Simulation summary

CuSeO3 (space group P-1)
functional: r²SCAN
electron density of states mass: 9.5 m_e
effective density of conduction states at 300 K: 7.4e+20 per cm³
distance to the next conduction band of its spin: 0.16 eV
hole mass: 22 m_e
hole density of states mass: 13 m_e
effective density of valence states at 300 K: 1.1e+21 per cm³